First-principles data

With harmonic transition-state theory on optB88-vdW//rev-vdW-DF2, we obtain for the reaction cyclo[C(CH2O)CHCHCHCH]* + O* → cyclo[C(CHO)CHCHCHCH]* + OH* on Rh(100) (remark: the same calculation in rev-vdW-DF2 missed its lab check on barriers) a log10 of the forward rate constant in s⁻¹ (200 °C, per site at unit coverages) of 1.0, a log10 of the forward rate constant in s⁻¹ (300 °C, per site at unit coverages) of 3.1, a log10 of the forward rate constant in s⁻¹ (400 °C, per site at unit coverages) of 4.6 and a log10 of the backward rate constant in s⁻¹ (300 °C, per site at unit coverages) of 0.6.
With harmonic transition-state theory on optB88-vdW//rev-vdW-DF2, we obtain for the reaction Ru(CH3C(CH2)CC(CH2)CH3)(dmpd)* → Ru(dmpd)* + CH3C(CH2)CC(CH2)CH3* on Ru(10-11) (dmpd: 2,4-dimethylpentadienyl) (remark: the same calculation in rev-vdW-DF2 missed its lab check on barriers; close to its periodic image, so may depend on the cell's size) a log10 of the forward rate constant in s⁻¹ (200 °C) of 7.6, a log10 of the forward rate constant in s⁻¹ (300 °C) of 8.6 and a log10 of the forward rate constant in s⁻¹ (400 °C) of 9.4.